1. TbErAg2Se4 in Cmm2: r2SCAN with HSE06 band edges p-type pinning energy E_pin(p) − E_VBM -0.24 eV, depth of the n-type pinning level below EC 0.89 eV
2. CuGa(S0.896Se0.104)2 in I-42d, random alloy: r²SCAN mean nearest-neighbour Cu–S distance 2.29 Å, mean nearest-neighbour Cu–Se distance 2.42 Å, mean nearest-neighbour Ga–S distance 2.30 Å, mean nearest-neighbour Ga–Se distance 2.39 Å
3. Pt2SnS6 in C2/m, missing S atom, site 4i at 0.33 0 0.9: r2SCAN+rVV10 with HSE06 band edges (remark: further charges may be stable) trap level Et − Ev (+/2+) 0.13 eV, trap depth Ec − Et (+/2+) 1.79 eV, trap level Et − Ev (0/+) 1.18 eV, trap depth Ec − Et (0/+) 0.75 eV, trap level Et − Ev (−/0) 1.66 eV, trap depth Ec − Et (−/0) 0.27 eV
4. ZnBeO2 in I-42d, (1 0 1) surface, terminated by half a plane of O, with Zn beneath, from the bulk band edges: r²SCAN valence band maximum below the vacuum level 6.07 eV
5. Mg3ZnO4 in Pmmm, N substitutional on O, site 2s at 0.5 0 0.24, in the growth that favours it most: r2SCAN with HSE06 band edges formation energy at the VBM for charge state 0 3.16 eV, formation energy at the VBM for charge state -1 5.00 eV
6. monoclinic copper(II) niobate: r²SCAN net magnetic moment μ 0.00 μ_B/atom
7. zinc-blende ZnO, F substitutional on O: DD-RSH-CAM (remark: further charges may be stable) trap level Et − Ev (0/+) 3.69 eV, trap depth Ec − Et (0/+) 0.03 eV
8. Cs3HgBr5 in Pnma, (0 1 1) surface, Br-terminated, with Br and Cs beneath: r2SCAN+rVV10 occupied surface-state energy relative to the VBM 0.40 eV, scalar surface stress ½ Tr f (positive if tensile) -0.1 N/m
9. Pb15TiO17 in Pmm2: r2SCAN+rVV10 energy of exfoliation 29.5 meV/Å², E_exf 112 meV/atom, E_exf (unrelaxed layer) 36.7 meV/Å²
10. Nb3SBr7 in P3m1, missing S atom: r2SCAN+rVV10 with HSE06 band edges ZPL energy for electron capture by the +1 charge state 1.12 eV, Franck–Condon shift for electron capture at charge +1 0.23 eV, mean energy of the phonons coupled to electron capture by a center of charge +1 27 meV, HR factor S, lower limit (e⁻ capture, charge state +1) 8.4, classical barrier for nonradiative electron capture in the +1 charge state 0.86 eV, peak photon energy emitted if electron capture by the +1 charge state is radiative 0.89 eV
11. Sb2Te2S in R-3m, Ni substitutional on Sb, in the growth that favours it most: r2SCAN+rVV10 with HSE06 band edges (remark: further charges may be stable) formation energy (EF = Eg/2) 0.67 eV
12. m-hafnium(IV) oxide, Ti substitutional on Hf complexed with a N interstitial defect: HSE (remark: a lower state of Ti_Hf–N_i(-4) may be missing; Ti_Hf–N_i can rearrange into a lower defect; shallow levels aren't counted) minimum stable charge -4 e
13. C-type scandium sesquioxide, Si substitutional on Sc complexed with a H interstitial defect: HSE (remark: shallow levels aren't counted) maximum stable charge 2 e, minimum stable charge -2 e
14. Ba3Al2Se6 in C2/c, (1 1 -1) surface, Se-terminated, with Ba beneath: r2SCAN+rVV10 surface energy per unit area 0.44 J m⁻²
15. MgCuP in Pnma: r²SCAN calculated electronic band gap 0.21 eV
16. MgSn2O3 in Pnma: r²SCAN minimum magnesium–oxygen bond distance d_min 1.99 Å, minimum tin–oxygen bond distance d_min 2.09 Å
17. La2Cu2GeSi in P-6m2, (0001) surface, terminated by half a plane of La, with CuSi beneath: r²SCAN E_vac − EF 1.77 eV
18. CuPt-ordered InGaP2 in R3m, H interstitial defect: r2SCAN with HSE06 band edges trap level Et − Ev (−/+) 1.13 eV, trap depth Ec − Et (−/+) 0.36 eV
19. HfZrO4 in Pc, F on O's site next to interstitial O, an ordered alloy: HSE (remark: F_O–O_i(-1) has rearranged away from the named sites) Eb (> 0 is attractive) for EF at midgap 0.98 eV
20. Y3Mg3IrPdCu in P-6, (11-20) surface, ending in Y over Y and IrPdCu: r²SCAN E_vac − EF 2.97 eV
21. MnSnF4 in P-1, (1 -1 0) surface, terminated by half a plane of Sn2F2, with F beneath: r2SCAN+U surface energy per unit area 0.29 J m⁻²
22. Ba5SrO6 in C2/m, interstitial O: HSE (remark: further charges may be stable) trap level Et − Ev (2−/0) 2.27 eV, trap depth Ec − Et (2−/0) 1.21 eV
23. LaSb3Te6 in P2_1/m, N substitutional on Te, site 2e at 0.6 0.25 0.92, in the growth that favours it most: r2SCAN+rVV10 with HSE06 band edges formation energy at the VBM for charge state 0 2.27 eV, formation energy at the VBM for charge state -1 2.27 eV
24. CrTaF6 in I4/mmm, (1 0 1) surface, terminated by 2 F, with F beneath, from the bulk band edges: HSE valence band maximum below the vacuum level 5.60 eV